| Formula | Symmetry | Case | Method | Remark | Result |
|---|---|---|---|---|---|
| Ga3Al3As2PSb3 | P31m | - | DFT (PBE) | - | density 4.430 g/cm3; average nearest-neighbor distance ⟨d_NN⟩ 2.502 angstrom; unit-cell edge length a 7.239 angstrom; unit-cell parameter c 6.906 angstrom; mean separation ⟨d⟩ between arsenic and its 4 closest neighbors 2.540 angstrom; mean separation ⟨d⟩ between phosphorus and its 4 closest neighbors 2.441 angstrom |
| rhombohedral BaTiO3 | R3m | N substituting for O, 8.33% N | DFT (PBE) | - | total magnetization of the cell 1 μB; maximum atom-resolved spin moment 0.470 μB |
| B1 ZrN(001) slab | - | 11.4 Å slab | r2SCAN+rVV10 | - | average DOS within approximately ±0.2 eV of the Fermi level 0.340 states/eV per atom |
| In₂CS(112̄0) slab | R3m | 3.8 Å slab | DFT-LDA | doubtful: it includes the strain energy of another functional's geometry | surface energy per unit area 0.9 J/m² |
| MgZnSiO₄ | Imma | neutral V_Zn defect, 28-site supercell | HSEsol | - | calculated largest eigenvalue gap in the neighborhood of the Fermi level 3.471 eV; calculated energy gap between occupied and unoccupied states 0.000 eV; total magnetization of the cell 2 μB; maximum atom-resolved spin moment 0.214 μB |
| MgSn5O6 | Pmm2 | sheet, 1 layer | r2SCAN+rVV10 | doubtful | conduction band minimum below the vacuum level 2.8 eV |
| CaCdSbI | Pmm2 | - | WC | - | calculated band-gap energy 1.1 eV |
| ordered Na₀.₅Li₀.₅MgF₃ | Amm2 | - | DFT (r2SCAN) | - | electron band mass 0.58 m0 |
| NiAgIn3 | P3m1 | - | MACE-MPA-0 (machine-learned potential) | - | V/N 21 A^3/atom |
| ordered Ba₀.₅Sr₀.₅NbO₃ | Cmmm | neutral V_O defect (site 2 of 2), 30-atom host supercell, chemical potentials taken from the elemental phases | DFT (PBEsol) | - | formation enthalpy 6.5 eV |
| LiAg | - | (001) slab, ~9 Å thick | DFT (PBEsol) | - | E_vac − E_F 3.4 eV |
| Pd₄Se(001) slab | P4̄2₁c | 5.6 Å slab | DFT (PBEsol) | - | average DOS within approximately ±0.2 eV of the Fermi level 0.818 states/eV per atom |
| ZnTe | F4̄3m | neutral Zn_Te defect, 32-site supercell | DFT (PBE) | - | total magnetization of the cell 2 μB; maximum atom-resolved spin moment 0.190 μB |
| anatase HfO₂(001) slab | - | 5.2 Å slab | MACE-MPA-0 (machine-learned potential) | - | surface energy per unit area 1.2 J/m² |
| InS | P6₃/mmc | ultrathin sheet, number of layers: 2 | PBE+D3(BJ) | - | cleavage energy E_cl 0.3 J/m² |
| PbRuO₄ | P4̄2₁m | - | DFT (PBE) | - | V/N 13 A^3/atom |
| Cd₃BeS₂Se₂ | Cmm2 | Ga_Be defect, sublattice concentration 1/4 | PBEsol+D3(BJ) | - | calculated largest eigenvalue gap in the neighborhood of the Fermi level 0.957 eV; calculated energy gap between occupied and unoccupied states 0.000 eV |
| Ni₂CuAl₃(010) slab | Cmmm | 12.3 Å slab | DFT (PBE) | - | E_vac − E_F 4.5 eV |
| HfMoSi | Pnma | (001) surface, 12.2 Å film | DFT (PBEsol) | - | surface energy per unit area 2.7 J/m² |
| AgAlTe₂(112̄0) slab | R3̄m | 6.1 Å slab | DFT (PBE) | - | average DOS within approximately ±0.2 eV of the Fermi level 0.316 states/eV per atom |
| HfTaN₂(112̄0) slab | P6̄m2 | 6.0 Å slab | DFT-LDA | - | average DOS within approximately ±0.2 eV of the Fermi level 0.438 states/eV per atom |
| GeSb₂STe₃ | R3m | - | rev-vdW-DF2 | - | unit-cell edge length a 4.180 angstrom; unit-cell parameter c 40.27 angstrom |
| WHfS2Te2 | P3m1 | Bi substituting for Te (next to 3 W), 1 in 8 | PET-OMAD-S (machine-learned potential) | doubtful: it includes the strain energy of another functional's geometry | substitutional energy 1.0 eV |
| zeta-Nb₄C₃ | - | neutral V_Nb defect (3-fold site), Nb-rich case, periodic cell with 28 atoms | DFT (PBEsol) | - | formation enthalpy 4.3 eV |